First-principles data

[LAK on r2SCAN geometries] amorphous In-Zn oxide (In:Zn = 2:1), O atom (bonded to 3 In; to 3 In and 1 Zn without the defect; 2.81 Å from the defect) at interstitial H (charge -1; as a hydroxyl; nearest metals Zn at 2.5 Å, Zn at 2.6 Å, Zn at 2.6 Å, In at 2.7 Å and In at 2.8 Å) (remark: such values missed their lab check; a learned potential made the glass; it may ionize in a larger cell; metals trap two of the electrons, and in HSE06 such forms are almost never as stable as charge +1): ¹⁷O QCC (C_Q) = 1.82 MHz
[r2SCAN on r2SCAN+rVV10 geometries] bare zinc-blende ZnS(110), Cl atom (bonded to Hf, and to Zn of the surface; one of 2 alike) of intact adsorbed HfCl4, coverage 0.82 per nm²: Q_Bader of Cl (ground state) = -0.62 e, Cl Bader charge (core-hole state, incl. hole charge) = 0.04 e, increase in the adsorbate's Bader electron population with the core hole (an overestimate of the charge transfer) = 0.22
[RPBE//rev-vdW-DF2] CH3CH(CH3)OH on the (111) surface of rhodium precovered with 3.0 CH2CHCH2 species per nm², slab cell with a surface area of 1.01 nm² (remark: the same calculation in rev-vdW-DF2 missed its lab check on clean surfaces; it binds differently on the clean surface): shift in adsorption energy vs. the clean surface (positive if weaker) = 0.34 eV
[PBEsol on HSE06 geometries] HfO4Zr (space group Pc), substitutional lanthanum on the hafnium site adjacent to substitutional nitrogen on the oxygen site, polar orthorhombic phase, Hf and Zr in alternate (001) planes, charge +1, spin 1/2, on the O site with 2 Hf and 2 Zr at a mean 2.19 Å, about C1 symmetry, nucleus: Zr with 7 O at 2.00 to 2.38 Å and 1 N at 2.15 Å, 2.15 Å from the atom with the most spin (remark: this charge is never the stable one): ⁹¹Zr quadrupole coupling constant CQ = 49.8 MHz, ∫(ρ↑ − ρ↓) dV over the atom's Voronoi cell = -0.003 electrons
[TASK] extra oxygen atom in an interstitial position near the boundary between HfO2/SiO2 and the (001) face of Si0.5Ge0.5 strained to match silicon, located 0.8 Å into the amorphous SiO2 film from interface 1, the upper (001) Si0.5Ge0.5 surface, attached to 2 Si at charge 0 and to 2 Si at charge -2 (remark: one site in one model; its rebonding leaves an atom further out short of a bond; not converged with the cell's size; the same calculation in HSE06 missed its lab check): ε(0/-1) − E_VBM, Si0.5Ge0.5 = 0.46 eV
[DD-PBE0 on HSE06 geometries] rutile GeO2 (space group P42/mnm), substitutional technetium on the germanium site, Q = -1, S = 1, pseudo-D2h symmetry: combined contribution of all germanium atoms to the net spin magnetisation = 0.01 electrons, combined contribution of all oxygen atoms to the net spin magnetisation = 0.36 electrons, combined contribution of all technetium atoms to the net spin magnetisation = 1.62 electrons
[RPBE//rev-vdW-DF2] CHCCCC on Al/Ru-terminated RuAl(110) (remark: the same calculation in rev-vdW-DF2 missed its lab check): formation energy relative to CH4(g) and H2(g) = 8.77 eV
[PBE0-D3(BJ)//ωB97X-D3(BJ)] gaseous SeMePh, name: methyl(phenyl)selenium (remark: not checked against measurements): IP_vert = 7.64 eV, adiabatic ionization energy = 7.56 eV
[HSE06 on r2SCAN+rVV10 geometries] proton bound to O at the head-to-tail 90° domain wall on (101) in tetragonal PbTiO3, charge state +1, defect at fractional coordinates (0, 0.5, 0.5) of the nonpolar parent cell, one defect per 89 Å² of domain wall (remark: not checked against measurements; the periodic cell distorts the wall's potential step; uncorrected for its images' field, which can attract the wall): binding energy between defect and domain wall, Eb > 0 for attraction = 0.061 eV, absolute domain-to-domain energy difference of the defect = 0.050 eV
[transition-state theory with Eckart tunneling on r2SCAN-D4//ωB97X-D3(BJ)] the gas-phase ligand exchange Pt(CH2CHCH2)2 + Si2H6 → PtH(CH2CHCH2) + CH2CHCH2SiH2SiH3 (remark: not checked against measurements; a lower saddle may exist): common logarithm of the high-pressure limiting rate coefficient in cm³ molecule⁻¹ s⁻¹ at 100 °C = -22.4, common logarithm of the high-pressure limiting rate coefficient in cm³ molecule⁻¹ s⁻¹ at 200 °C = -20.0, common logarithm of the high-pressure limiting rate coefficient in cm³ molecule⁻¹ s⁻¹ at 300 °C = -18.9, common logarithm of the high-pressure limiting rate coefficient in cm³ molecule⁻¹ s⁻¹ at 400 °C = -18.2
[ωB97M-V//r2SCAN+rVV10] amorphous Ta2O5 with 4.7 OH per nm², reaction O-Zr(NMe2)3* + H2O → O-Zr(NMe2)2(OH)* + HNMe2 (co-reactant's ligand exchange; following O-H* + Zr(NMe2)4 → O-Zr(NMe2)3* + HNMe2; the grafted Zr is bonded to two O and one OH of the surface), 1.27 nm² cell (remark: not checked against measurements; one patch of a glass that a learned potential made; other bonds change too; the reference surface relaxed to a lower form; the starting fragment isn't quite the equation's): reaction energy ΔE, separated reactants → separated products = -0.97 eV, energy of reaction from isolated reactants to adsorbed products, before any product desorbs = -1.87 eV, ΔE_des of the gaseous product = 0.90 eV
[r2SCAN-D4//ωB97X-D3(BJ)] the gas-phase addition MoO2(acac)2 + HCHO → Mo(HCOO)(acac)2(OH), acac: acetylacetonate (remark: not checked against measurements): TS enthalpy at 298 K vs. separated reactants (triplet path, step 1 of 2) = 202.4 kJ/mol